Computed values

We ran r2SCAN shifted to the HSE06 gap on AsKO4Rb2 (I-42m, tetragonal) and found that its long-wavelength index of refraction is 1.58, its high-frequency relative permittivity is 2.50, its optical constant n at 589 nm is 1.60, its zero-frequency electronic birefringence Δn(0) is 0.001, its birefringence (λ = 589 nm) is 0.002 and its Abbe number V_d is 49.
We ran r2SCAN+rVV10 shifted to the HSE06 gap on C21H36O8 (P1, triclinic) and found that its long-wavelength index of refraction is 1.58, its high-frequency relative permittivity is 2.49, its optical constant n at 589 nm is 1.59, its zero-frequency electronic birefringence Δn(0) is 0.071, its birefringence (λ = 589 nm) is 0.074 and its Abbe number V_d is 69.